Calculated properties

cleavage of the Ga–As bond by aqueous OH⁻ in the Ga(OH)$_2$(H$_2$O)-AsH$_2$ cluster model of GaAs, no further explicit waters, etchant at 1 mol/L, hydrolysis
functional: LC-ωPBE-D3(BJ)/SMD//B3LYP-D4
remark: this method missed its lab check; the change with temperature is unreliable; the metal has fewer neighbors than in many solids, so may react far more easily than its film; the metal may hold too few waters; with so few waters the separated reactants lie too high, so the etchant seems too reactive; ωB97M-V's barriers on metals are below measured ones
log₁₀(k$_{TST}$/s⁻¹) per bond (80 °C, [etchant] = 1 M): -1.0

the aqueous cleavage of the Sn-O bond of Sn(OH)3-OSn(OH)3 (a cluster model of SnO2) by oxalic acid, 3 further explicit waters, etchant at 1 mol/L, a path on which the metal first binds the new group
functional: PBE0-D3(BJ)/SMD//B3LYP-D4
remark: this method missed its lab check; the change with temperature is unreliable; rough, as its top isn't a saddle; the metal has fewer neighbors than in many solids, so may react far more easily than its film; the metal may hold too few waters; ωB97M-V's barriers on metals are below measured ones; forms with a further bridge, which can be much lower, were left out
log₁₀(k$_{TST}$/s⁻¹) per bond (80 °C, [etchant] = 1 M): 4.9

Ta-O hydrolysis step in acidic wet etching of Ta$_2$O$_5$ (modeled by the TaO(OH)$_2$-OTaO(OH)$_2$ cluster) with aqueous H$_3$O⁺, hydrolytic pathway, 1 M etchant, 6 added explicit waters
functional: PBE0-D3(BJ)/SMD//B3LYP-D4
remark: this method missed its lab check; the change with temperature is unreliable; the metal has fewer neighbors than in many solids, so may react far more easily than its film; the metal may hold too few waters; ωB97M-V's barriers on metals are below measured ones; forms with a further bridge, which can be much lower, were left out
log₁₀(k$_{TST}$/s⁻¹) per bond (80 °C, [etchant] = 1 M): 0.0
log₁₀(k$_{TST}$/s⁻¹) per bond (160 °C, [etchant] = 1 M): 2.2

the aqueous cleavage of the Si-Si bond of Si(SiH3)2(OH)-SiH3 (a cluster model of silicon) by HF2⁻, 3 further explicit waters, etchant at 1 mol/L, associative path
functional: DLPNO-CCSD(T)/CBS//B3LYP-D4 plus ωB97M-V/SMD solvation
remark: this method missed its lab check; the change with temperature is unreliable; rough, as its top isn't a saddle
log₁₀(k$_{TST}$/s⁻¹) per bond (80 °C, [etchant] = 1 M): -1.3